According to HSE06+D3(BJ)//r2SCAN+rVV10, a 2-atom Rh cluster on α-cristobalite SiO2(101) with 4.9 Si-H per nm² (lowest form found, including any reaction with the surface) (remark: the same calculation in r2SCAN+rVV10 missed its lab check; it reacts with the surface, and a lower structure may well be missing) has a cluster binding energy per atom vs. separated adatoms on the surface (positive = bound) of 0.65 eV and an E$_{b}$/n relative to isolated gas-phase atoms (positive = bound) of 2.92 eV.